Computed values

Formula	Space group	Case	Theory	Remark	Result
α-quartz silica	-	P<sub>Si</sub>-Mg<sub>Si</sub> associate, net spin 1 μB at charge +2 and 0 μB at charge +1	HISS	it has rearranged away from the named sites; such values missed their lab check	0 K emission peak width (FWHM) for capture of a CBM electron by the +2 charge state 0.68 eV
adsorbate-free Ni(111)	-	surface Ni atom (bonded to 9 Ni, and to C and Mo of the adsorbate; 0.1 Å above the adsorbate-free surface's top heavy atom; one of 2 alike) beside reacted Mo(CO)6 (split into C5MoO5 (on Ni) and CO (on Ni)), coverage 1.20 per nm²	RPBE ΔSCF on r²SCAN+rVV10 geometries	its lab check passed, but had no case like this; other products may be lower; about the mean of a spin-split line	Ni 2p3/2 relative binding energy (substrate line set to zero) -0.22 eV
monoclinic InGaZnO<sub>4</sub> (IGZO)	P2/m	Zn<sub>Ga</sub>-W<sub>In</sub> associate, with its cations ordered, on the In site with 6 O neighbours at a mean 2.19 Å, net spin 1 μB at charge +1 and 2 μB at charge 0, in a metastable form at charge +1	DFT-HSE06	such energies were too low in their lab check	vertical electron photoionization energy of the defect in charge state 0 1.05 eV; vertical PL energy, valence band hole captured by the defect at q = 0 1.97 eV
orthorhombic ZrSi<sub>2</sub> (zirconium disilicide)	Cmcm	off-center substitutional O at the Si site, the 4c Si site whose nearest neighbor is Si at 2.60 Å	DFT-r2SCAN	not checked against measurements	formation energy above that of the most favorable O site, at the Si-rich extreme where the formation energy of a native defect falls to zero 2.04 eV
diamond cubic silicon	-	Pb<sub>Si</sub>, neutral	HSE06 (partly with r²SCAN force constants) + T-matrix	not checked against measurements	frequency of the lowest phonon-scattering resonance, sharp or broad, determined from scattering phase shifts 2.0 THz
amorphous In-Ga oxide (In:Ga = 1:2)	-	O atom (bonded to 3 In; 3.80 Å from the defect) at interstitial H (charge +1; as a hydroxyl; nearest metals Ga at 2.4 Å, In at 2.6 Å, In at 2.7 Å, In at 2.9 Å and Ga at 3.1 Å)	DFT-r2SCAN	not checked against measurements; a learned potential made the glass; without the cell's charged background, about 0.2 eV higher per unit of positive charge; with the core hole its sign may differ	initial-state ΔBE(O 1s) vs. the O mean in the defect-free film -0.03 eV; initial-state oxygen 1s core-electron binding energy minus that of the same atom without the defect 0.01 eV
β-silicon carbide	-	Sc<sub>Si</sub>, net spin 1 μB at charge 0 and 0 μB at charge -1	DFT-HSE06	such barriers missed their lab check, and real ones can be far lower	electron capture barrier E<sub>b</sub> (classical, CCD, initial charge state q = 0) 0.70 eV; Marcus electron-capture barrier, q = 0 0.84 eV; ΔE<sub>b</sub> for h⁺ capture (Marcus), initial charge state -1 0.01 eV
amorphous In-Ga oxide (In:Ga = 1:1)	-	In atom (bonded to 5 O; to 6 O without the defect; 2.27 Å from the defect) at an O vacancy (charge +2; the missing O was bonded to 2 In and 1 Ga; nearest metals In at 1.9 Å, In at 2.3 Å, Ga at 2.6 Å, Ga at 3.1 Å and In at 3.2 Å)	DFT-r2SCAN	such values missed their lab check, which had only other elements; a learned potential made the glass	¹¹⁵In C_Q -293 MHz; electric-field-gradient (EFG) asymmetry η 0.45
gaseous ZnEt(OEt)	-	name: ethoxo(ethyl)zinc	binary-encounter-Bethe (BEB) theory on G0W0 levels//ωB97X-D3(BJ)	not checked against measurements	total ionisation cross section σ<sub>ion</sub> for 10 eV electrons 0.0709 Å²; total ionisation cross section σ<sub>ion</sub> for 12 eV electrons 0.626 Å²; total ionisation cross section σ<sub>ion</sub> for 15 eV electrons 2.09 Å²; total ionisation cross section σ<sub>ion</sub> for 20 eV electrons 5.52 Å²; total ionisation cross section σ<sub>ion</sub> for 30 eV electrons 10.7 Å²; total ionisation cross section σ<sub>ion</sub> for 50 eV electrons 15.3 Å²
diamond-cubic germanium	Fd-3m	v<sub>Ge</sub>-N<sub>Ge</sub> associate, in its lowest form at each charge	DD-r²SCAN	-	lowest of the three principal elastic dipole components, charge -2, Fermi level pinned to the VBM (positive = lattice dilation) -24.9 eV; second-largest principal value of the elastic dipole tensor P<sub>ij</sub> at q = -2 with the Fermi level at the valence band edge (positive sign for expansion) -16.4 eV; maximum eigenvalue of the elastic dipole tensor P<sub>ij</sub> for q = -2 and E<sub>F</sub> = E<sub>VBM</sub> (positive = expansive) -4.8 eV
reaction Pt(MeCp)(CH3)3(g) + 18 N2O(g) → Pt(s) + 9 CO2(g) + 8 H2(g) + 18 N2(g)	-	-	CCSD(T) with measured sublimation enthalpies	-	heat of reaction at 298 K (ΔH) -54.56 eV
hexagonal gallium nitride	-	Mn<sub>Ga</sub>-Ca<sub>Ga</sub> associate, charge -1, spin 2, about Cs symmetry	PBEsol on HSE06 geometries	-	net spin magnetization summed over all Ca sites 0.01 electrons; net spin magnetization summed over all Ga sites 0.16 electrons; net spin magnetization summed over all Mn sites 3.50 electrons; net spin magnetization summed over all N sites 0.33 electrons
Cu on the Co sublattice at the Σ3 (112)[1-10] symmetric tilt GB of CaF2-type CoSi<sub>2</sub>	-	substituting on the most compressed Co site, one solute atom per 1.04 nm²	DFT-r2SCAN	not checked against measurements	E<sub>seg</sub> vs. substitutional solute in bulk CoSi<sub>2</sub> (E<sub>seg</sub> < 0: segregation favored) 0.26 eV
Zr–N bond breaking by OH⁻(aq) in the ZrF<sub>3</sub>-NHZr(OH)<sub>3</sub> cluster model of an oxidized Zr nitride surface	-	3 further explicit waters, etchant at 1 mol/L, hydrolysis	r²SCAN-D4/SMD//B3LYP-D4	this method missed its lab check; the change with temperature is unreliable; the metal has fewer neighbors than in many solids, so may react far more easily than its film; the metal may hold too few waters; ωB97M-V's barriers on metals are below measured ones; forms with a further bridge, which can be much lower, were left out	log10 of the per-bond transition state theory rate in s⁻¹ at 80 °C in 1 M etchant 1.9
zinc-blende GaP	F-43m	Pt on Ga's site, net spin 2 μB at charge +1 and 3 μB at charge 0	HISS	the spin is unsure; such values missed their lab check	Franck–Condon relaxation energy in charge state +1 after a vertical transition from charge state 0 0.15 eV; Huang–Rhys factor on the q = +1 potential energy surface, starting from the q = 0 structure 6.9; effective phonon energy ħΩ in charge state +1, along the +1/0 configuration coordinate 19 meV; Franck–Condon relaxation energy in charge state 0 after a vertical transition from charge state +1 0.16 eV; Huang–Rhys factor on the q = 0 potential energy surface, starting from the q = +1 structure 7.3; effective phonon energy ħΩ in charge state 0, along the +1/0 configuration coordinate 21 meV
monoclinic zirconia	-	N<sub>i</sub>, net spin 1 μB at charge -2 and 0 μB at charge -3	HISS	one charge is never the lowest (negative U); such values missed their lab check	0 K emission peak width (FWHM) for capture of a CBM electron by the -2 charge state 0.49 eV